Computed values

compound; system; theory; remark; number of contacts per unit area between film Zr and electrode Ti atoms [per nm²]; minimum Zr(film)–Ti(electrode) interatomic distance d_min [Å]; average Zr(film)–Ti(electrode) contact distance [Å]; number of contacts per unit area between film Hf and electrode Ti atoms [per nm²]; minimum Hf(film)–Ti(electrode) interatomic distance d_min [Å]; average Hf(film)–Ti(electrode) contact distance [Å]
short-circuited TiN(111)/Pca2_1-Hf0.5Zr0.5O2(001)/TiN(111) heterostructure with each electrode terminated by its Ti plane; 8 cation planes thick, ordered alloy, rock-salt TiN strained to fit the film, abrupt single-domain model, polarization counted from cubic fluorite, with 1 O removed for each outermost cation at its top interface, polarized toward the top interface, at the interface that the polarization points toward; r²SCAN+rVV10; "not checked against measurements; the film reconstructed here"; 13.9; 2.86; 3.23; 13.9; 2.88; 3.27